| crystal | symmetry | system | functional | remark | result |
|---|---|---|---|---|---|
| CuSe2 | Pnnm | -1.6% biaxial strain in the (001) plane | PET-MAD-S 1.6 (machine-learned potential) | - | energy relative to the unstrained cell 3.890 meV/atom; mean in-plane stress, positive in tension -2.028 GPa |
| cubic SnTiPb2O6 | Fm-3m | +2% uniaxial deformation along [110], cell otherwise fixed | PET-MAD-S 1.6 (machine-learned potential) | - | energy relative to the unstrained cell 3.300 meV/atom; uniaxial stress, positive in tension 3.973 GPa |
| tetragonal SnAuCu | I4/mmm | biaxially strained by -3% in the (110) plane | PET-MAD-S 1.6 (machine-learned potential) | - | energy relative to the unstrained cell 13.53 meV/atom; mean in-plane stress, positive in tension -4.072 GPa |
| tetragonal ordered Hf0.5Zr0.5O2 | I-4m2 | shear strain of +1.5% between the [110] and [001] directions | r²SCAN | - | energy relative to the unstrained cell 0.236 meV/atom; shear stress 0.357 GPa |
| monoclinic SnZnO2 | Pm | biaxially strained by +0.75% in the (001) plane | GGA-PBE | - | energy relative to the unstrained cell 0.341 meV/atom; mean in-plane stress, positive in tension 0.575 GPa |
| Sn3SiO8 | R-3 | +2% uniaxial strain along [11-20] | rigid-ion Morse (force field) | - | energy relative to the unstrained cell 3.426 meV/atom; uniaxial stress, positive in tension 5.220 GPa |
| orthorhombic CoIrRuTa | Pmmm | biaxially strained by -1% in the (100) plane | PET-OMat-S (machine-learned potential) | - | energy relative to the unstrained cell 3.008 meV/atom; mean in-plane stress, positive in tension -3.552 GPa |
| orthorhombic ordered Hf0.75Zr0.25O2 | Amm2 | shear strain of +1.12% between the [010] and [100] directions | PET-OMAD-S (machine-learned potential) | - | energy relative to the unstrained cell 0.732 meV/atom; shear stress 1.921 GPa |
| Si6Ge5Sn | Cm | +4.5% shear strain between [010] and [100] | GGA-PBE | - | energy relative to the unstrained cell 6.301 meV/atom; shear stress 1.861 GPa |
| cubic double perovskite ReCrSr2O6 | - | biaxially strained by -3.6% in the (111) plane | SevenNet-0 (machine-learned potential) | - | energy relative to the unstrained cell 23.95 meV/atom; mean in-plane stress, positive in tension -9.043 GPa |
| monoclinic Al2Sc5N7 | C2/m | biaxially strained by -0.5% in the (001) plane | GGA-PBEsol | - | energy relative to the unstrained cell 0.969 meV/atom; mean in-plane stress, positive in tension -2.514 GPa |
| trigonal ordered In0.5Al0.5P0.5As0.5 | P3m1 | biaxially strained by -0.8% in the (0001) plane | GFN1-xTB (tight binding) | - | energy relative to the unstrained cell 1.138 meV/atom; mean in-plane stress, positive in tension -0.998 GPa |
| monoclinic ordered Zr0.25Ti1.75N | Cm | biaxially strained by -1% in the (001) plane | GFN1-xTB (tight binding) | doubtful: it relaxed to a cell whose proportions differ from the given one's by over 8% | energy relative to the unstrained cell 2.187 meV/atom; mean in-plane stress, positive in tension -3.491 GPa |
| natroxalate (NaCO2) | - | +1% uniaxial deformation along [010], cell otherwise fixed | GGA-PBEsol | - | energy relative to the unstrained cell 0.205 meV/atom; uniaxial stress, positive in tension 1.002 GPa |
| trigonal ordered In0.75Ga0.25Se | P3m1 | uniaxially strained by -1.2% along [1-100] | PET-OMat-S+D3(BJ) (machine-learned potential) | - | energy relative to the unstrained cell 0.743 meV/atom; uniaxial stress, positive in tension -0.725 GPa |
| orthorhombic ordered W0.8Mo0.2 | Fmmm | biaxially strained by -1.5% in the (100) plane | EAM (force field) | - | energy relative to the unstrained cell 12.48 meV/atom; mean in-plane stress, positive in tension -8.443 GPa |